First-principles data

crystal, case, theory, remark, OOP 2D polarization (positive when pointing up) [pC/m], ΔV (vacuum above minus vacuum below) [V]
monolayer Ga₂SeTe₂ in the α-In₂Se₃ structure with atomic sequence Se–Ga–Te–Ga–Te from bottom to top, "relaxed from a polar start, fourfold metal below and sixfold above", HSE06 on r2SCAN+rVV10 geometries, "not checked against measurements; rough, as the gap is nearly or fully closed; the polar form is unstable; another form is lower than the polar one", -6.33, -0.715